Calculated properties

Formula, Space group, Functional, Density [g/cc], E_compound − E_competing phases [meV per atom], E_coh [eV per atom]
Bi2Sn2Te2S3, P-3m1, r2SCAN+rVV10, 6.53, 45, 3.29